First-principles data

When HgV2O6 [Pbcn, orthorhombic] is calculated with r2SCAN+rVV10, the formation energy is -2.08 eV/atom.